When P63/mmc Tb(10-10) on I4/mmm Ba2ZrO4(001) is calculated with r²SCAN+rVV10 (remark: this method failed a lab check: work of separation), the work of separation per unit area is 1.25 J m-2. When the VB (010) [Cmcm]/AlSb (110) [F-43m] interface is calculated with r²SCAN+rVV10 (remark: this method failed a lab check: work of separation), the work of separation per unit area is 2.91 J m-2. When the InGaO3 (0001) [P63/mmc]/ZnO (0001)B [P63mc] interface, fit 2 is calculated with r²SCAN+rVV10, the work of separation per unit area is 1.47 J m-2 and the shortest interfacial contact distance is 1.85 Å. We ran r²SCAN+rVV10 on P-4m2 AlInAs2(100) [zincblende (110)] on Fd-3m ZnAl2S4(110) and found that its work of separation per unit area is 0.656 J m-2, its shortest interfacial contact distance is 2.33 Å and its potential step due to the interface dipole is -0.0246 eV. We ran r²SCAN+rVV10 on the Cu2O (111) [Pn-3m]/4H SiC (10-10) interface, fit 3 and found that its work of separation per unit area is 2.72 J m-2, its shortest interfacial contact distance is 1.66 Å and its potential step due to the interface dipole is -0.651 eV. When the C (0001) [P63/mmc]/PtSi (101) [Pnma] interface is calculated with r²SCAN+rVV10, the work of separation per unit area is 0.464 J m-2, the shortest interfacial contact distance is 3.36 Å and the work function difference (C minus PtSi) is -1.13 eV. When the CdSe (11-20) [P63mc]/CaO2 (001) [I4/mmm] interface is calculated with r²SCAN+rVV10, the work of separation per unit area is 0.292 J m-2, the shortest interfacial contact distance is 2.93 Å and the potential step due to the interface dipole is 0.289 eV. We ran r²SCAN+rVV10 on the La2Hf2O7 (110) [Fd-3m]/GeSe (001) [Pnma] interface and found that its work of separation per unit area is 0.626 J m-2, its shortest interfacial contact distance is 1.87 Å and its potential step due to the interface dipole is -1.56 eV. When Pa-3 CuS2(100) on Pm-3m SrHg(110) is calculated with r²SCAN+rVV10, the work of separation per unit area is 1.76 J m-2, the shortest interfacial contact distance is 2.88 Å and the work function difference (CuS2 minus SrHg) is 2.39 eV. When the MoSi2 (110) [I4/mmm]/La2O2Te (103) [I4/mmm] interface, fit 4 is calculated with r²SCAN+rVV10 (remark: this method failed a lab check: work of separation), the work of separation per unit area is 1.27 J m-2. When the ZnS (110) [F-43m]/BaZnOS (110) [Cmcm] interface, fit 2 is calculated with r²SCAN+rVV10, the work of separation per unit area is 0.774 J m-2, the shortest interfacial contact distance is 1.96 Å and the potential step due to the interface dipole is 1.21 eV. We ran r²SCAN+rVV10 on the BaHBr (001) [P4/nmm]/BaSnO3 (100) [Pm-3m] interface and found that its work of separation per unit area is 0.408 J m-2, its shortest interfacial contact distance is 2.86 Å and its potential step due to the interface dipole is 0.172 eV.